First-principles data

| Crystal | Symmetry | System | Theory | Result |
|---|---|---|---|---|
| AgCuSe2 | P21/c | - | TASK | near-Fermi-level density of states (DOS, window half-width ≈ 0.2 eV) 0.334 states/eV per atom |
| Mo3Nb7 | C2/m | - | r2SCAN+rVV10 | near-Fermi-level density of states (DOS, window half-width ≈ 0.2 eV) 0.907 states/eV per atom |
| B2 PdAl | Pm-3m | +1.6% biaxial strain in the (001) plane, other dimensions held | MS-PBEl | near-Fermi-level density of states (DOS, window half-width ≈ 0.2 eV) 0.317 states/eV per atom; mean Fermi speed 10.56 10⁵ m/s; energy relative to the unstrained structure 7.436 meV/atom; average in-plane normal stress (+ tensile, − compressive) 5.151 GPa |
| Mn<sub>5</sub>Ta | #189 | - | r2SCAN+rVV10 | near-Fermi-level density of states (DOS, window half-width ≈ 0.2 eV) 0.591 states/eV per atom; spin polarisation near the Fermi level 7.58 %; largest on-site spin moment 3.740 μB |